| Crystal | Space group | Case | Theory | Remark | Highest Γ-point phonon frequency [cm⁻¹] |
|---|---|---|---|---|---|
| Ti-Ir-Ru compound Ti2Ir3Ru3 | #164 | - | HSE06 | without LO-TO splitting | 289 |
| Nb-W-Co compound NbW2Co4 | #107 | - | PET-OMat-S (machine-learned potential) | without LO-TO splitting | 220 |
| LiMgPtPb | F-43m | - | PBEsol | without LO-TO splitting | 310 |
| AsB3P2 | #25 | at 4 GPa | PBEsol | without LO-TO splitting | 815 |
| zinc bismuth oxide Zn4Bi2O | #139 | - | MACE-MPA-0 (machine-learned potential) | without LO-TO splitting | 382 |
| Ag3PSe4 | #215 | - | SG4 | without LO-TO splitting | 355 |
| ordered Mg0.5Zn0.5LaSn | #71 | - | PET-MAD-S 1.6 (machine-learned potential) | without LO-TO splitting | 224 |
| Ta3VCrN5 | R3m | - | PET-OMat-S (machine-learned potential) | without LO-TO splitting | 618 |
| tantalum germanide Ta7Ge | #200 | - | HSE06 | without LO-TO splitting | 248 |
| lead nickelate | #221 | - | MACE-MPA-0 (machine-learned potential) | without LO-TO splitting | 521 |
| lanthanum copper antimonide LaCuSb | #194 | - | PET-MAD-S 1.6 (machine-learned potential) | without LO-TO splitting | 156 |
| CeBiO2Te | P21/m | - | MACE-MPA-0 (machine-learned potential) | without LO-TO splitting | 426 |
| strontium yttrium gold sulfide SrYAuS3 | #12 | - | r2SCAN | without LO-TO splitting | 290 |
| Co-Pd-Cu compound Co6PdCu | #25 | - | EAM (force field) | without LO-TO splitting | 305 |
| lithium zinc titanium oxide Li2ZnTi3O8 | #198 | +1.6% biaxial strain in the (001) plane, other dimensions held | PBEsol | without LO-TO splitting | 704 |
| Ir-In compound Ir7In | #225 | - | PBEsol | without LO-TO splitting | 233 |
| ordered Sr0.5Ca0.5ZrO3 | #121 | - | MACE-MPA-0 (machine-learned potential) | without LO-TO splitting | 772 |
| Ag2CaGeO4 | #23 | - | SevenNet-0 (machine-learned potential) | without LO-TO splitting | 616 |
| Hf5Ir | C2/m | - | PET-MAD-S 1.6 (machine-learned potential) | without LO-TO splitting | 162 |
| C8H8N2O2 | C2/c | at 4.5 GPa | HSE06+D3(BJ) | without LO-TO splitting | 3278 |
| As2Bi3In7Sb2 | #160 | - | PET-MAD-S 1.6 (machine-learned potential) | without LO-TO splitting | 209 |
| potassium indium titanium chloride KIn2TiCl6 | #146 | - | PET-OMat-S (machine-learned potential) | without LO-TO splitting | 264 |
| Al4N3P | Cm | - | MACE-MPA-0 (machine-learned potential) | without LO-TO splitting | 639 |
| ordered Cd0.25Hg0.75S0.75Se0.25 | #38 | - | Stillinger-Weber (force field) | without LO-TO splitting | 351 |